With DD-RSH-CAM, we obtain for the N_Te defect in AgHg2AlTe4 [I-42m] an acceptor ionization energy (0/−1) of 0.02 eV and a (0/−1) charge transition level below the CBM of 1.19 eV.

With r²SCAN with HSE06 band edges, we obtain for the V_Sn defect in ZnIn2SnP4 [I-42m] a (+2/0) charge transition level above the VBM of 0.38 eV and a (+2/0) charge transition level below the CBM of 1.08 eV.

With DD-RSH-CAM, we obtain for the V_O defect in tetragonal BaTiO3 [P4mm] (1b (0.5, 0.5, 0.04)) (remark: further charges may be stable; By its imaginary polar vibration the perfect crystal would distort at 0 K, and these numbers are for the undistorted form) a (+2/+1) charge transition level above the VBM of 3.15 eV and a (+2/+1) charge transition level below the CBM of 1.19 eV.

With r²SCAN with HSE06 band edges, we obtain for the K_Ba defect in BaZnAsF [P4/nmm] an acceptor ionization energy (0/−1) of 0.04 eV and a (0/−1) charge transition level below the CBM of 0.97 eV.